C6H15Cl3N3Sc (space group P21/m)
functional: r2SCAN+rVV10
C44: 7.1 GPa
C55: 3.9 GPa
C66: 2.3 GPa
C15: -4.1 GPa
C25: -0.2 GPa
C35: 2.5 GPa

Pd8PtSb2 (space group Immm)
functional: r²SCAN
average Bader volume of Pd: 16.2 Å^3
average Bader volume of Pt: 17.7 Å^3
average Bader volume of Sb: 16.8 Å^3

CaCuAu (space group C2/m)
functional: r²SCAN
Fermi-level density of states: 0.33 per eV per atom

Au6ZnSn2 (space group Cmmm)
functional: r²SCAN
Drude plasma energy ħΩ_p: 5.49 eV
r.m.s. Fermi speed: 7.93 ×10⁵ m/s
electrical resistivity times electron MFP: 14.2 ×10⁻¹⁶ Ω m²
minimum unscreened plasma frequency: 5.36 eV
Drude plasma energy (maximum over directions): 5.61 eV
ρλ product along the best axis: 13.4 ×10⁻¹⁶ Ω m²